Simulation summary

At the DFT-PBEsol level, Ni2CuGa in I-4m2, tetragonal shows an orientationally averaged ρλ figure of merit of 8.466 10⁻¹⁶ Ω m², a (ρλ)_ab of 10.75 10⁻¹⁶ Ω m², a bulk resistivity × MFP, c direction of 5.939 10⁻¹⁶ Ω m², a polycrystalline Poisson's ratio ν (Hill average) of 0.349, a longitudinal sound velocity v_l (polycrystalline) of 5.458 km s⁻¹ and a transverse sound velocity v_t of the polycrystalline aggregate of 2.632 km s⁻¹.